DFT results

ScNi$_{6}$Ge$_{4}$(20$\bar{2}$1) surface in No. 187; r²SCAN (remark: on the NiGe side of (20−21), C next to Ni, O to Ge, Ni and Sc); energy of CO2's fragments side by side in r2SCAN -1.98 eV
KBa3LaIn4Bi5 in Pc; r2SCAN+rVV10; formation energy -0.76 eV/atom
LiTi$_{5}$Te$_{10}$ in No. 2; r2SCAN+rVV10; surface energy of the lowest termination of the easiest face 0.19 J/m²; work function of the lowest termination of the easiest face 4.98 eV
GaTi$_{3}$N$_{2}$ in No. 194; OFR2; volume 11.6 Å³/atom